First-principles data

r2SCAN gives ordered PbZr$_{0.5}$Hf$_{0.5}$O$_3$ (R3m, No. 160) (+0.8% [0001] uniaxial strain) an orientationally averaged effective hole mass (harmonic average) of 0.877 m₀, an energy difference ΔE with respect to the unstrained lattice of 0.379 meV atom⁻¹ and a stress along the uniaxial loading direction (positive for tension) of 1.313 GPa. PBEsol gives α-quartz GeO2 (P3221) (+3% biaxial strain in the (0001) plane) (remark: doubtful) an orientationally averaged effective hole mass (harmonic average) of 3.548 m₀. GLLB-SC gives ordered Mg$_{0.25}$Cd$_{0.5}$Hg$_{0.25}$Te (Cm, No. 8) an orientationally averaged effective hole mass (harmonic average) of 0.222 m₀. LDA gives ZrSiGeO$_6$ (P2, No. 3) (remark: doubtful) an orientationally averaged effective hole mass (harmonic average) of 2.536 m₀. LDA predicts that SbFeO$_2$F$_2$ (C2/c, No. 15) (remark: doubtful: the k-points may have missed a band edge, or a crossing of bands) has an orientationally averaged effective hole mass (harmonic average) of 1.424 m₀. PBEsol predicts that ordered In$_{0.5}$Ga$_{0.25}$Al$_{0.25}$N (P3m1, No. 156) (-1.6% equibiaxial strain in (0001)) has an orientationally averaged effective hole mass (harmonic average) of 0.378 m₀, an energy difference ΔE with respect to the unstrained lattice of 6.818 meV atom⁻¹ and a half-trace of the in-plane stress tensor (compression negative) of -5.201 GPa. PBEsol predicts that chalcopyrite LiInS$_2$ (I$\bar{4}$2d, No. 122) has an orientationally averaged effective hole mass (harmonic average) of 0.562 m₀. LDA gives ordered Si$_{0.25}$Ge$_{0.75}$O$_2$ (C2, No. 5) an orientationally averaged effective hole mass (harmonic average) of 2.504 m₀. r²SCAN+D3(BJ) gives ZrSn$_2$S$_6$ (C2/m, No. 12) (-2.25% (001) biaxial strain, out-of-plane dimension fixed) an orientationally averaged effective hole mass (harmonic average) of 0.693 m₀, an energy difference ΔE with respect to the unstrained lattice of 12.86 meV atom⁻¹ and a half-trace of the in-plane stress tensor (compression negative) of -4.061 GPa. PBE predicts that ordered Sc$_{1.5}$Al$_{0.5}$BN$_3$ (Cm, No. 8) (P = 5 GPa) (remark: doubtful) has an orientationally averaged effective hole mass (harmonic average) of 2.364 m₀. PW91 predicts that a two-dimensional structure of ordered W$_{0.75}$Mo$_{0.25}$S$_{1.75}$Te$_{0.25}$ (remark: doubtful) has an orientationally averaged effective hole mass (harmonic average) of 3.103 m₀. rSCAN predicts that Cs$_3$YBr$_6$ (Fm$\bar{3}$m, No. 225) (P = 1.5 GPa) (remark: doubtful) has an orientationally averaged effective hole mass (harmonic average) of 2.262 m₀.